Compound & Symmetry & Case & Theory & Ionization potential [eV] \\
\hline
Gd2Te3 & Pnma & (100) surface, 11.9 Å film & HSE06 hybrid DFT & 6.23 \\
Sr2ScSbO6 & - & (010) thin film, ca. 11 Å thick, outermost oxygen exchanged for selenium & HSE06 hybrid DFT & 6.50 \\
potassium thallium chloride (KTlCl2) & R3m & (11-20) surface, 10.8 Å thick film & HSE06 hybrid DFT & 6.27 \\
MoSSe & Pmmn & two-dimensional structure, 4-layer stack & HSE06+D3 & 5.58 \\